Simulation summary

r²SCAN run on tetragonal GaIr2Ti in I4/mmm finished: volume = 14.3 Å³/atom
PET-MAD-S 1.6 (machine-learned potential) run on PbInAlF6 in P312 (remark: doubtful: the cell is unstable against strain in DFT) finished: elastic constant C11 = 57.46 GPa, elastic constant C12 = 76.74 GPa, elastic constant C13 = 19.16 GPa, elastic constant C33 = 24.90 GPa, elastic constant C44 = 7.19 GPa
PET-OMat-S (machine-learned potential) run on Ta2W3 in I4/mmm finished: bulk modulus = 248 GPa
GFN1-xTB (tight binding) run on GaAl4As4Sb in I-4m2 finished: lowest optical phonon at the zone centre (negative if imaginary) = -29.75 cm⁻¹
DD-RSH-CAM run on Li3AgAl4O8 in R-3m finished: calculated smallest direct gap = 7.425 eV
PET-MAD-S 1.6 (machine-learned potential) run on tetragonal SnAg2BeS4 in I-42m finished: bulk modulus = 61 GPa
LDA run on trigonal NiCo2NbSi5 in P3m1 finished: density of states within about 0.2 eV of the Fermi level = 0.243 states/eV per atom
PBEsol+DMFT run on monoclinic Zr2V2S5Se3 in Pm finished: largest lasting moment of a d shell in the paramagnet = 0.988 μB, largest instantaneous moment of a d shell = 1.960 μB, mass enhancement of the quasiparticles = 1.721